{"compound": "gas-phase reaction Hf(tBu)(OMe)3 → Hf(OMe)3 + tBu", "method": "ωB97M(2)//PBE0-D3(BJ)", "remark": "not checked against measurements", "reaction enthalpy for bond cleavage at 298 K [kJ mol⁻¹]": 278.1}
{"compound": "gas-phase reaction SnF3Cl → SnF2Cl + F", "method": "r2SCAN-D4//PBE0-D3(BJ)", "reaction enthalpy for bond cleavage at 298 K [kJ mol⁻¹]": 441.3}
{"compound": "gas-phase reaction NbCl4(hmds) → NbCl4 + hmds", "system": "hmds: bis(trimethylsilyl)amido", "method": "r2SCAN-D4//PBE0-D3(BJ)", "remark": "not checked against measurements", "reaction enthalpy for bond cleavage at 298 K [kJ mol⁻¹]": 296.2}
{"compound": "gas-phase reaction As(nPr)3 → As(nPr)2 + nPr", "method": "ωB97M-V//PBE0-D3(BJ)", "reaction enthalpy for bond cleavage at 298 K [kJ mol⁻¹]": 262.3, "reaction Gibbs free energy at 298 K and 1 bar [kJ mol⁻¹]": 201, "reaction Gibbs free energy at 500 K and 1 bar [kJ mol⁻¹]": 157, "reaction Gibbs free energy at 700 K and 1 bar [kJ mol⁻¹]": 113}
{"compound": "gas-phase reaction CCl → C + Cl", "method": "CCSD(T)//PBE0-D3(BJ)", "reaction enthalpy for bond cleavage at 298 K [kJ mol⁻¹]": 391.7}
{"compound": "the gas-phase reaction BMe2(vinyl) → BMe2 + vinyl", "method": "r2SCAN-D4//PBE0-D3(BJ)", "remark": "not checked against measurements", "reaction enthalpy for bond cleavage at 298 K [kJ mol⁻¹]": 440.8}
{"compound": "the gas-phase reaction Si(OH) → Si + OH", "method": "CCSD(T)//PBE0-D3(BJ)", "remark": "not checked against measurements", "reaction enthalpy for bond cleavage at 298 K [kJ mol⁻¹]": 484.5}
{"compound": "the gas-phase reaction PMeCl2 → PCl2 + Me", "method": "ωB97M-V//PBE0-D3(BJ)", "reaction enthalpy for bond cleavage at 298 K [kJ mol⁻¹]": 299.2, "reaction Gibbs free energy at 298 K and 1 bar [kJ mol⁻¹]": 251, "reaction Gibbs free energy at 500 K and 1 bar [kJ mol⁻¹]": 219, "reaction Gibbs free energy at 700 K and 1 bar [kJ mol⁻¹]": 186}
{"compound": "the gas-phase reaction Zr(NMe2)3(acac) → Zr(NMe2)3 + acac", "system": "acac: acetylacetonato", "method": "ωB97M-V//PBE0-D3(BJ)", "remark": "not checked against measurements", "reaction enthalpy for bond cleavage at 298 K [kJ mol⁻¹]": 511.8, "reaction Gibbs free energy at 298 K and 1 bar [kJ mol⁻¹]": 446, "reaction Gibbs free energy at 500 K and 1 bar [kJ mol⁻¹]": 402, "reaction Gibbs free energy at 700 K and 1 bar [kJ mol⁻¹]": 358}
{"compound": "gas-phase reaction InMe2(OSiH3) → InMe(OSiH3) + Me", "method": "ωB97M-V//PBE0-D3(BJ)", "remark": "not checked against measurements", "reaction enthalpy for bond cleavage at 298 K [kJ mol⁻¹]": 265.9, "reaction Gibbs free energy at 298 K and 1 bar [kJ mol⁻¹]": 221, "reaction Gibbs free energy at 500 K and 1 bar [kJ mol⁻¹]": 189, "reaction Gibbs free energy at 700 K and 1 bar [kJ mol⁻¹]": 157}
{"compound": "gas-phase reaction ReF → Re + F", "method": "CCSD(T)//PBE0-D3(BJ)", "remark": "a ground state's spin is unsure", "reaction enthalpy for bond cleavage at 298 K [kJ mol⁻¹]": 391.4}
{"compound": "gas-phase reaction GeI → Ge + I", "method": "r2SCAN-D4//PBE0-D3(BJ)", "remark": "spin-orbit coupling is treated only roughly", "reaction enthalpy for bond cleavage at 298 K [kJ mol⁻¹]": 281.9}